Task: estimate the r2SCAN+rVV10 result for RbK3In2I6 (C2/m).
Answer: rubidium electric field gradient (V_zz) -0.40 ×10²¹ V/m², EFG asymmetry parameter η at the Rb site 0.59, Rb quadrupolar coupling magnitude 1.31 MHz, highest Rb NQR frequency 0.690 MHz, indium electric field gradient (V_zz) -0.22 ×10²¹ V/m² and EFG asymmetry parameter η at the In site 0.43

Q: What does r2SCAN+rVV10 give for C6H4AgN3O3 (P21/c)?
A: The ⟨q_Bader⟩(Ag) is 0.72 e, the ⟨q_Bader⟩(C) is 0.36 e, the ⟨q_Bader⟩(O) is -0.57 e, the ⟨q_Bader⟩(N) is -0.56 e and the ⟨q_Bader⟩(H) is 0.12 e.

Task: estimate the r2SCAN meta-GGA result for LiTcF6 (Fm-3m).
Answer: E_f -2.55 eV per atom

Task: estimate the r2SCAN shifted to the HSE06 gap result for RbSm2CuS4 (Cmcm) (remark: 4f levels left out).
Answer: theoretical excess of the optical onset over the energy gap 1.27 eV, direct absorption onset at α = 10 μm⁻¹ 3.52 eV, direct-transition absorption coefficient α(589 nm) 0.69 per μm and theoretical maximum power conversion efficiency of a 0.5 μm thick solar cell from direct absorption 11.1 %

Q: What does r2SCAN+rVV10 give for Cs2Po2Se3 (C2/m)?
A: The theoretical electronic band gap is 0.00 eV.

Task: estimate the r2SCAN meta-GGA result for Hf4ZnC2 (Cmcm).
Answer: free-carrier plasma frequency 3.36 eV, r.m.s. Fermi speed 4.22 ×10⁵ m/s, figure of merit ρ_0λ 19.3 ×10⁻¹⁶ Ω m², lowest plasma frequency ω_p 2.28 eV, plasma frequency along the direction where it is highest 4.62 eV and figure of merit ρλ along the optimal transport axis 10.7 ×10⁻¹⁶ Ω m²

Task: estimate the r2SCAN+rVV10 result for Hg3Te2IBr (C2/m).
Answer: elastic stiffness constant C44 11.6 GPa, elastic stiffness constant C55 11.3 GPa, elastic stiffness constant C66 9.4 GPa, elastic stiffness constant C15 0.2 GPa, elastic stiffness constant C25 0.2 GPa and elastic stiffness constant C35 -1.6 GPa

Q: What does r2SCAN+rVV10 give for C13H16FNO (P21)?
A: The minimum hydrogen–nitrogen bond distance d_min is 1.02 Å, the minimum carbon–hydrogen bond distance d_min is 1.08 Å, the minimum carbon–oxygen bond distance d_min is 1.24 Å, the minimum carbon–fluorine bond distance d_min is 1.35 Å and the NN C–C separation is 1.38 Å.

Task: estimate the r2SCAN meta-GGA result for KCuAlF6 (Pnma).
Answer: E_f -3.05 eV per atom

Q: What does r2SCAN meta-GGA give for ZrTiV4 (I-4m2)?
A: The L* is 83, the redness (a*) is -1, the color parameter b* is 0.00 and the CIE 1976 a,b chroma is 1.

Task: estimate the r2SCAN meta-GGA result for RbK4H5 (C2/m).
Answer: electron density-of-states effective mass 1.3 m0, effective conduction band density of states (300 K) 3.6e+19 cm^-3, energy difference between the first and second conduction bands 0.86 eV, hole eff. mass 1.8 m0, density of states effective mass of holes 5.5 m0 and N_V (300 K) 3.3e+20 cm^-3

Q: What does r2SCAN+U give for FeIrO4 (P2/c)?
A: The Fe 3d PDOS at E_F (states/eV/Fe atom) is 0.054, the Ir 5d PDOS at E_F (states/eV/Ir atom) is 1.10 and the O 2p PDOS at E_F (states/eV/O atom) is 0.27.

Q: What does r2SCAN meta-GGA give for SrMg2Ga4Al (R-3m)?
A: The spectral width of the hyperbolic regime is 0.00 eV and the mean interband ε″ (800–2500 nm) is 66.

Task: estimate the r2SCAN shifted to the HSE06 gap result for RbRuF6 (R-3m).
Answer: direct absorption onset at α = 1 μm⁻¹ 3.93 eV, theoretical excess of the optical onset over the energy gap 0.00 eV, direct absorption onset at α = 10 μm⁻¹ 3.95 eV, direct-transition absorption coefficient α(589 nm) 0.00 per μm and theoretical maximum power conversion efficiency of a 0.5 μm thick solar cell from direct absorption 0.1 %

Task: estimate the r2SCAN+U result for Li3Ni2OsO6 (C2/m).
Answer: K_0 124 GPa

Q: What does r2SCAN meta-GGA give for LuBi2O4I (P4/mmm)?
A: The 6p orbital population per Bi atom (occupied states) is 1.5, the occupied Bi 6p band center relative to the valence band maximum is -3.83 eV, the 2p orbital population per O atom (occupied states) is 5.0, the occupied O 2p band center relative to the valence band maximum is -2.92 eV, the 5p orbital population per I atom (occupied states) is 5.5 and the occupied I 5p band center relative to the valence band maximum is -1.58 eV.